Computed values

Sc segregated at the Σ5 (210)[001] symmetric tilt grain boundary in bcc Mo (Mo-site substitution at the loosest site, GB area per solute 0.89 nm²) was studied in DFT-r2SCAN (remark: this method missed its lab check), where its segregation energy from substitutional solution in bulk molybdenum (negative when the solute is bound) equals -0.61 eV. The bound N–vacancy pair, with the vacancy on the Si site, in cubic CoSi (cobalt monosilicide) [P213] (N coordinated by 3 Co) was studied in DFT-r2SCAN, where its smallest ħω of the three localized N modes in a rigid host lattice equals 53 meV, its second-lowest of the three local vibrational mode energies of N (host atoms fixed) equals 53 meV and its highest N vibrational frequency ħω in the rigid-lattice approximation equals 65 meV. A Ga atom (bonded to 4 O; 3.72 Å from the defect) at interstitial H (charge +1; as a hydroxyl; nearest metals Ga at 2.2 Å, Ga at 2.4 Å, Ga at 2.6 Å, Ga at 3.1 Å and Zn at 3.3 Å) in Ga-Zn-O in the amorphous phase (Ga:Zn at. ratio 2:1) was studied in DFT-r2SCAN (remark: not checked against measurements; a learned potential made the glass; without the cell's charged background, about 0.2 eV higher per unit of positive charge; with the core hole its sign may differ), where its initial-state Ga 1s binding energy relative to the average for gallium in the defect-free film equals 0.06 eV and its initial-state ΔBE(Ga 1s) vs. the same atom without the defect equals -0.07 eV. the elementary step Si3H8* ⟶ SiH3SiH2* + SiH3* on NbSi2(10-12) (Si termination) precovered with 7.8 CH3O/nm² (1.53 nm² surface supercell) was studied in rev-vdW-DF2 (remark: this method missed its lab check on clean surfaces' barriers; the surface itself rearranges; only an estimate, as no saddle converged), where its E_a,app (from the gas-phase reactant) equals 2.27 eV. threefold-coordinated Ge atom bonded to two Ge and one O, close to the GeO2/Ge(001) interface (0.9 Å into the Ge from interface 1, total charge 0, reaction: among the atoms of Ge-H + HCl, a step that breaks Ge-H and O-H and forms Ge-Cl and H-H) was studied in HISS + transition-state theory with a kT/h prefactor (remark: one path at one site in one model; a more direct path may be much lower; not checked against measurements), where its log10(k_f/s⁻¹) with zero-point energy correction at 125 °C equals -2.0 and its log10(k_f/s⁻¹) with zero-point energy correction at 400 °C equals 4.3. Within ωB97X-D3(BJ), the homogeneous gas-phase protolytic reaction between PtF6 and HCl producing PtClF5 and HF is found to have a relative entropy of the step-1-of-2 transition state with respect to the separated reactants at 298 K and 1 bar, triplet pathway of -97.6 J/(mol K) and a zero-point term in the enthalpy of activation of step 1 of 2 on the triplet pathway, referenced to separated reactants of 1.8 kJ/mol. The reaction Si-O + H2S → Si-SH + H-O of one molecule with one Si-O bond in F-doped silicon oxide (SiOF) with 7 at.% F (amorphous Si36F8O68 model) (at one 1.59 Å bond picked as typical, with the attacked Si bonded to 1 F and 3 O, and the leaving O to 2 Si at an angle of 153° to the bond, at the transition state) was studied in r²SCAN+rVV10 (remark: the glass is a bond-switching model; the attacked bond doesn't fully break), where its leaving-group distance d(Si–O_lg) at the attacked Si equals 1.79 angstrom, its distance of the molecule's sulfur atom from the attacked silicon atom equals 2.34 angstrom, its distance d(S–H) between the molecule's S and the H being transferred equals 1.98 angstrom and its leaving O–transferred H separation equals 1.05 angstrom. An O atom (bonded to 1 In, 1 Ga and 1 Zn; 3.81 Å from the defect) at an O vacancy (charge +2; the missing O was bonded to 3 In; nearest metals In at 2.5 Å, In at 2.6 Å, In at 3.0 Å, Zn at 3.2 Å and Zn at 3.4 Å) in a-In–Ga–Zn–O with cation ratio In:Ga:Zn = 3:1:2 was studied in DFT-r2SCAN (remark: such values missed their lab check; a learned potential made the glass), where its C_Q (e²qQ/h) of ¹⁷O equals 4.73 MHz and its EFG asymmetry parameter η equals 0.22. Within ωB97M-V/SMD//B3LYP-D4 with 12 explicit outer waters, [SbOF3(OH)2]2− in water (singlet octahedral complex) (remark: a structure keeps a stray imaginary mode) is found to have a summed IAO partial charge of the outer waters of -0.45 e. N on O's site next to Zn on In's site in bixbyite In2O3 [Ia-3] (charge +3, spin 1/2, on the In site with 6 O at a mean 2.19 Å, about C1 symmetry, nucleus: In with 6 O at 2.12 to 2.31 Å, 3.39 Å from the atom with the most spin) was studied in PBEsol on HSE06 geometries, where its indium-115 quadrupole coupling constant eQV_zz/h equals 169 MHz and its N↑ − N↓ in the atom's Voronoi cell equals 0.009 electrons. A Ta atom (bonded to 5 I, and to O of the surface) of intact adsorbed TaI5 on α-cristobalite SiO2(101) with 4.9 single silanols per nm² (coverage 0.61 per nm²) was studied in r²SCAN on r²SCAN+rVV10 geometries, where its ground-state Bader charge of Ta equals 1.98 e, its final-state partial charge on Ta from Bader analysis, including the charge of the core hole equals 1.49 e and its core-hole-induced increase in the adsorbate's Bader electron count (overestimates CT) equals 0.13. Within RPBE//rev-vdW-DF2, the reaction Ru(acac)2(CO)2* → Ru(acac)2(CO)* + CO* on Ru(10-15) precovered with 5.9 CO per nm² (1.69 nm² cell, acac: acetylacetonate) (remark: the reactant is unbound in this method, so this means little) is found to have a forward activation barrier from the adsorbed reactant of 0.06 eV. The point defect Mo(Al) in AlN (aluminium nitride) (charge +2, spin 1/2, about Cs symmetry, nucleus: Al with 4 N at 1.86 to 1.94 Å, 3.21 Å from the atom with the most spin, mean of 2 alike) was studied in DFT-HSE06 (remark: the isotropic part lacks core polarization), where its ²⁷Al isotropic hyperfine coupling constant equals 18.0 MHz and its ²⁷Al dipolar hyperfine coupling b (A_∥ = a_iso + 2b) equals 1.88 MHz. A surface Cu atom (bonded to 9 Cu, and to Cl of the adsorbate; level with the adsorbate-free surface's top heavy atom; one of 3 alike) beside the adsorbed product of the step BCl3 → BCl2* + Cl* on clean Cu(111) (1.14 nm⁻² coverage) was studied in RPBE ΔSCF on r²SCAN+rVV10 geometries (remark: its lab check passed, but had no case like this; the product may have lower forms), where its BE(Cu 2p3/2) relative to the Fermi edge with single-line experimental calibration equals 932.59 eV and its XPS chemical shift of Cu 2p3/2 from the substrate component equals -0.22 eV. An H atom (of a hydroxyl; nearest O at 0.979 and 1.85 Å; its O has In at 2.17 Å (which has 5 O), In at 2.19 Å (6 O)) at an O vacancy holding two H (charge +2; as one H on metal and a hydroxyl; the missing O was bonded to 2 Ga; nearest metals Ga at 1.8 Å, Ga at 2.0 Å, Ga at 2.7 Å, In at 3.3 Å and In at 3.5 Å) in In-Ga-O in the amorphous phase (In:Ga at. ratio 1:2) was studied in LAK on r²SCAN geometries (remark: such values missed their lab check, which had only other elements; a learned potential made the glass), where its C_Q (e²qQ/h) of ²H equals 0.250 MHz and its EFG asymmetry parameter η equals 0.07. Within r²SCAN with HSE06 band edges, the point defect Cr(i) in yttrium aluminum garnet (Y3Al5O12) (remark: a lower state may be missing; less sure for a partly filled d or f shell; the host's gap may be too narrow) is found to have an E(+2/+1) - E_VBM of 4.52 eV, an E_CBM - E(+2/+1) of 1.73 eV, an E(+1/0) - E_VBM of 6.05 eV and an E_CBM - E(+1/0) of 0.20 eV.